Q: What does r2SCAN+U give for CrLaO6Se (P-31c)?
A: The largest sphere-integrated spin magnetic moment is 2.37 μ_B.

Task: estimate the r²SCAN result for Co2LaRu (R-3m).
Answer: largest sphere-integrated spin magnetic moment 1.57 μ_B